Calculated properties

Ba3Si6O12N2 (space group P-3); r2SCAN+rVV10; average volume per atom: 14 Å3/atom
Li3P7 (trilithium heptaphosphide) (space group R3m); DFT (r2SCAN); bulk modulus K: 20 GPa
VMoCr2Ge (space group Amm2); DFT (r2SCAN); G: 109 GPa; modulus of elasticity in tension: 262 GPa
BeV4GeC2 (space group P-6m2); DFT (r2SCAN); G: 123 GPa; modulus of elasticity in tension: 300 GPa